Computed values

Crystal, System, Functional, Remark, Bader charge on the attacked S atom [e], net atomic charge of the leaving S from Bader analysis [e], Bader charge of the bromine from the molecule [e], Transferred-H Bader charge [e]
amorphous GeS2, "reaction S-S + HBr → S-Br + H-S of one molecule with one S-S bond, at one 2.06 Å bond picked as typical, with the attacked S bonded to 1 S and 1 Ge, and the leaving S to 1 S and 1 Ge at an angle of 94° to the bond, with the molecule beside it, before it reacts", r2SCAN+rVV10, a learned potential made the glass, -0.32, -0.31, -0.20, 0.16